formula, method, remark, rate constant k(25 °C) per path for descent of the step by hopping [s⁻¹], rate constant k(100 °C) per path for descent of the step by hopping [s⁻¹]
"Ag/Al(111) (single adatom, B step, triangular microfacet)", transition-state theory on RPBE with r2SCAN+rVV10's prefactor, the same calculation in r2SCAN+rVV10 missed its lab check on barriers, 1.8e+10, 4.4e+10